GGA-PBEsol predicts that LaAlF6 (space group Fm-3m) has a K0 of 86 GPa.
vdW-DF2 predicts that NiAuAl2 (space group R3m) has a frequency of the lowest Γ-point optical mode (negative values denote imaginary frequencies) of 62.34 cm-1.
r²SCAN gives Cs2Sn2Br5Cl (space group Pmc21) a V/N of 37 A^3/atom.
GGA-PBEsol gives Ti6ZnSn (space group Pm-3) (on the lattice of Ti6ZnGa) a resistivity ρ at 300 K of 63 uOhm cm.
r²SCAN+rVV10 gives MnCo2Al4 (space group R-3m) (remark: not the ground state) a V/N of 13 A^3/atom.
SOGGA11 gives NbCo5 (space group Cmmm) a density of states N(E) averaged over approximately EF ± 0.4 eV of 1.284 states/eV per atom, a DOS spin polarization near EF of -29.65 % and a maximum local spin moment of 1.209 μ_B.
r²SCAN gives Li2PbGeS4 (space group I-42m) a V/N of 21 A^3/atom.
HSE predicts that GaAlBAs3 (space group Imm2) has a ΔEf of -0.2 eV atom⁻¹.
MACE-MPA-0 (machine-learned potential) predicts that YZnAsO (space group R-3m) has a K0 of 88 GPa.
GGA-PBEsol gives Zn2Al3GaO8 (space group R-3m) a static dielectric constant ε0 of 10.
MACE-MPA-0 (machine-learned potential) gives TiAgCo4 (space group F-43m) a V/N of 13 A^3/atom.
GGA-PBEsol predicts that ScAg2GaS4 (space group I-4) has a ΔEf of -0.8 eV atom⁻¹.